InAl2BN4 (P-42m), +1.2% uniaxial strain along [001] / DD-PBE0 / calculated Eg (direct) 3.421 eV